Computed values

Crystal  System  Functional  Remark  Result
bare CoSi₂(111) slab whose topmost trilayer is Si–Co–Si  Si atom (bonded to 2 F, and to Co and Si of the surface) of intact adsorbed SiF2, coverage 0.91 per nm²  RPBE ΔSCF on r2SCAN+rVV10 geometries  its lab check passed, but had no case like this  core-level Si 2p3/2 binding energy (from the Fermi level, calibrated to one measured line) 101.09 eV; core-level Si 2p3/2 binding-energy shift (relative to the substrate's own line) 1.60 eV
clean (100) surface of silicon with p(2×2) ordering of buckled dimers  Si atom (bonded to O and 3 C) of intact adsorbed SiMe3(OH), coverage 0.85 per nm²  r2SCAN ΔSCF on r2SCAN+rVV10 geometries  its lab check passed, but had no case like this; at best metastable, as a reacted form is lower  core-level Si 2p3/2 binding energy (from the vacuum level of the adsorbate-free surface, calibrated to one measured line) 107.08 eV; core-level Si 2p3/2 binding-energy shift (relative to the substrate's own line) 2.84 eV; initial-state part of the Si 2p3/2 shift (relative to the substrate's own line) 1.02 eV; final-state (screening) part of the Si 2p3/2 shift (relative to the substrate's own line) 1.82 eV
a-Si₃N₄ with 4.3 NH₂ sites and 4.3 NH sites per nm² of surface  surface Si atom (bonded to 3 N, and to C of the adsorbate; 1.3 Å below the adsorbate-free surface's top heavy atom) beside reacted InMe3 (split into C2H6In (on N) and CH3 (on Si)), coverage 0.86 per nm²  HSE06 ΔSCF on r2SCAN+rVV10 geometries  its lab check passed, but had no case like this; one small patch, and a learned potential made the glass; the surface is metastable, as it has a lower form; other products may be lower  core-level Si 2p3/2 binding energy (from the vacuum level of the adsorbate-free surface, calibrated to one measured line) 105.28 eV; core-level Si 2p3/2 binding-energy shift (relative to the substrate's own line) 0.01 eV
H-terminated Si₀.₅Ge₀.₅(100)-(2×1) (one H per dimer atom)  surface Si atom (bonded to H, 2 Si and Ge; 0.1 Å below the surface's top heavy atom)  PBEsol ΔSCF on r2SCAN+rVV10 geometries  one random arrangement of the alloy  core-level Si 2p3/2 binding energy (from the vacuum level, calibrated to one measured line) 104.21 eV; core-level Si 2p3/2 binding-energy shift (relative to the substrate's own line) 0.13 eV
bare C54-TiSi2(001)  surface Si atom (bonded to H, 2 Si and 4 Ti; 0.1 Å above the adsorbate-free surface's top heavy atom) beside reacted SiH2(NHtBu)2 (split into C8H21N2Si (on Si and Ti) and H (on Si)), coverage 0.64 per nm²  r2SCAN ΔSCF on r2SCAN+rVV10 geometries  its lab check passed, but had no case like this; the thin slab distorts; the surface is metastable, as it has a lower form; other products may be lower  core-level Si 2p3/2 binding energy (from the Fermi level, calibrated to one measured line) 99.28 eV; core-level Si 2p3/2 binding-energy shift (relative to the substrate's own line) 0.31 eV; initial-state part of the Si 2p3/2 shift (relative to the substrate's own line) 0.26 eV; final-state (screening) part of the Si 2p3/2 shift (relative to the substrate's own line) 0.05 eV
surface of dried amorphous SiO₂, with exposed Si atoms under strain and 1.4 free OH per square nanometre  surface Si atom (bonded to 3 O, and to O of the adsorbate; 1.6 Å below the adsorbate-free surface's top heavy atom) beside reacted Hf(OMe)4 (split into C3H9HfO3 (on O and Si) and CH3O (on Si)), coverage 0.69 per nm²  HSE06 ΔSCF on r2SCAN+rVV10 geometries  its lab check passed, but had no case like this; one small patch, and a learned potential made the glass; the surface is metastable, as it has a lower form; other products may be lower  core-level Si 2p3/2 binding energy (from the vacuum level of the adsorbate-free surface, calibrated to one measured line) 109.75 eV; core-level Si 2p3/2 binding-energy shift (relative to the substrate's own line) 0.90 eV
bare Mo(110)  Si atom (in SiH2; bonded to 2 H, and to 4 Mo of the surface) of the adsorbed product of the step SiH3* → SiH2* + H* (earlier: SiH4 dissociates at its bond to H), coverage 0.89 per nm²  RPBE ΔSCF on r2SCAN+rVV10 geometries  its lab check passed, but had no case like this; the product may have lower forms  core-level Si 2p3/2 binding energy (from the Fermi level, calibrated to one measured line) 99.20 eV
bare Rh(111) surface  Si atom (bonded to 2 N and 2 C) of intact adsorbed SiMe2(NMe2)2, coverage 1.01 per nm²  r2SCAN ΔSCF on r2SCAN+rVV10 geometries  its lab check passed, but had no case like this; the hole is probably overscreened in this small cell  core-level Si 2p3/2 binding energy (from the Fermi level, calibrated to one measured line) 101.88 eV